According to PBEsol+D3(BJ), CdInAlSe3Te (space group P1) (+3.6% uniaxial strain along [100]) has a calculated band gap of 1.20 eV.